Simulation summary

F_ad on free-standing ML h-BN
functional: r2SCAN+rVV10
remark: depends on the cell's size; the conduction band edge is a weakly bound state; such values missed their lab check
E_CBM - E(+1/0): 5.70 eV

one N atom replacing one O atom in amorphous In-Ga oxide (In:Ga atomic ratio 2:1), where the host O had one 1.90 Å bond to Ga and two bonds to In of 2.03 and 2.18 Å
functional: HSE06 (relaxed in HSE06)
remark: a learned potential made the glass; not checked against measurements, and a related check on crystals missed; one site in one model
E_CBM - E(+1/0): 0.16 eV
E_CBM - E(0/-1): 0.08 eV
E(+1/-1) - E_VBM: 2.32 eV
E(+1/0) - E_VBM: 2.29 eV
E(0/-1) - E_VBM: 2.36 eV